{"formula": "w-aluminum nitride", "case": "boron–germanium defect pair (B_Al–Ge_Al), Cs-symmetric defect, net charge -1", "xc": "r²SCAN", "shortest B–N bond length at the defect [Å]": 1.383, "total spin moment m_spin [Bohr magnetons]": 0}